Computed values

At the r²SCAN+rVV10 level, Ba2AcN2 (P-3m1) shows a net moment of 0.00 μB per atom.
At the r²SCAN level, NaVO3 (R3m) shows a net moment of 0.00 μB per atom.
According to r²SCAN, Mg2RhPd (Fm-3m) has a net moment of 0.00 μB per atom.
At the GGA-PBEsol level, SrMg2Pt3 (P6/mmm) shows a net moment of 0.00 μB per atom.
At the r²SCAN+rVV10 level, scheelite-type LuVO4 shows a net moment of 0.00 μB per atom.
According to r²SCAN+U, LiLaO2 (R-3m) has a net moment of 0.00 μB per atom.
According to r²SCAN, SrPb4Be16Ti4O29 (Cm) has a net moment of 0.00 μB per atom.
According to r²SCAN, Ruddlesden–Popper LiLaTiO4 has a net moment of 0.00 μB per atom.